Calculated properties

With PBEsol, we obtain for a neutral He interstitial in Cs₂NaFeBr₆ (space group I4/mmm) (30-atom simulation cell) (remark: not the ground state) a net spin moment of the cell of 15 μB and a largest spin moment on one atom of 3.839 μB. Calculations on Sc₄Pd₂NiZn (space group R3̄m) with r2SCAN yield a lattice constant a of 4.629 Å and a lattice constant c of 22.62 Å.